Computed values

r²SCAN on r²SCAN+rVV10 geometries run on pristine am-Al2O3 surface, intact adsorbed SiH2Cl2, surface coverage 0.90 nm⁻² (remark: one small patch, and a learned potential made the glass; at best metastable, as a reacted form is lower) finished: shift of the vacuum level by the adsorbate (relative to the adsorbate-free surface) = -0.44 eV